Calculated properties

Compound, Space group, System, Functional, Remark, Result
KYZnCl6, P312, -, BEEF-vdW, -, softest optical mode frequency at q = 0 (negative if unstable) 48.74 cm^-1
C6H12N2O8, P-1, -, LDA, -, calculated energy gap 3.51 eV
TaMoRuNi5, Pmm2, -, LDA, doubtful: it includes the strain energy of another functional's geometry, E_form -0.16 eV/atom
Pb5S2SeTe2, R-3m, -, TPSS, doubtful, m_e* 0.14 m₀
GdCoPb5, P4/mmm, (001) plane strained biaxially by -1%, r2SCAN, -, DOS near E_F (about ±0.2 eV) 0.515 states/eV per atom; spin polarization near E_F -28.67 %; largest atomic spin magnetic moment 7.141 Bohr magnetons; E_strain 1.111 meV atom⁻¹; average in-plane stress (σ_xx + σ_yy)/2 (tensile > 0) -0.721 GPa
CaPdCu, Imma, -, SevenNet-0 (machine-learned potential), -, "shear modulus (VRH average) 20.86 GPa; Young's modulus (Voigt–Reuss–Hill average) 57.78 GPa; Poisson's ratio (Hill) 0.385; longitudinal wave velocity of the polycrystalline aggregate 4.173 km/s; speed of sound (shear waves, polycrystal) 1.805 km/s; Debye temperature from elastic wave velocities 231.0 K"
Ca2Pb4Se3S3, P2/m, -, SevenNet-l3i5 (machine-learned potential), -, bulk modulus 50 GPa
Ac2HfN2Te2, I4/mmm, -, revTPSS, -, E_form -1.65 eV/atom
Al6Se5S, P3m1, (0001) plane strained biaxially by -1.5%, EV93, -, hole effective mass (harmonic mean over directions) 0.732 m₀
As4Te3, R-3m, -, rev-vdW-DF2, -, E_form 0.02 eV/atom
Ag2Sn2SiGeSe8, C2, -, r2SCAN, -, V/N 29.5 Å^3/atom
BaNbS3, Pm-3m, (001) plane strained biaxially by +1%, r²SCAN+SOC, -, V/N 23.5 Å^3/atom
MoRu6Co, Cmm2, +0.8% uniaxial strain along [010], PBEsol, -, "DOS near E_F (about ±0.2 eV) 0.968 states/eV per atom; E_strain 1.348 meV atom⁻¹; σ (uniaxial, tension positive) 4.195 GPa"
Y3Ni4Ge4, Immm, -, HSE06, -, calculated energy gap 0.00 eV
BeMg3Te4, P-4m2, -, SevenNet-0 (machine-learned potential), -, V/N 31.3 Å^3/atom
IrPt5, C2/m, at p = 16 GPa, HSE12, -, V/N 14.2 Å^3/atom
Li2VF6, P-31m, -, r2SCAN, -, DOS near E_F (about ±0.2 eV) 0.575 states/eV per atom; spin polarization near E_F 100 %; largest atomic spin magnetic moment 1.006 Bohr magnetons
Pt12Ni2Ru, I4/m, -, BEEF-vdW, -, DOS near E_F (about ±0.4 eV) 1.461 states/eV per atom; spin polarization near E_F -11.88 %; largest atomic spin magnetic moment 0.679 Bohr magnetons
tungsten digermanide, P6_222, -, PET-OMAD-S (machine-learned potential), -, shear modulus (VRH average) 109.7 GPa; Young's modulus (Voigt–Reuss–Hill average) 275.4 GPa; elastic stiffness constant C11 327.4 GPa; elastic stiffness constant C12 87.79 GPa; elastic stiffness constant C13 131.4 GPa; elastic stiffness constant C33 336.5 GPa
CeYAu4In2, P4/mmm, -, MACE-MPA-0 (machine-learned potential), -, shear modulus (VRH average) 19.51 GPa; Young's modulus (Voigt–Reuss–Hill average) 53.84 GPa; elastic stiffness constant C11 101.7 GPa; elastic stiffness constant C12 59.68 GPa; elastic stiffness constant C13 62.91 GPa; elastic stiffness constant C33 98.70 GPa
Mg2HgSSe2, Cmc2_1, same cell size and shape as Cd2HgSSe2, HSE06, -, m_e* 0.20 m₀
RhPdIn2, P4/mmm, P4/mmm order with 67% unlike pairs, MACE-MPA-0 (machine-learned potential), doubtful: it relaxed to a cell whose proportions differ from the given one's by over 8%, bulk modulus 122 GPa
Zr4N2O5, I4cm, +2% biaxial strain in the (110) plane, r2SCAN, -, a-axis length 10.24 Å; cell length c 10.29 Å; theoretical density 5.830 g/cm3; average nearest-neighbour interatomic distance 2.168 Å; shortest bond length from O to its first coordination sphere 2.148 Å; d_max from O to its first coordination shell 2.341 Å
Cr2Pd3Pt5, Pm, spins alternating (001) planes, HSE12s, doubtful, V/N 15.1 Å^3/atom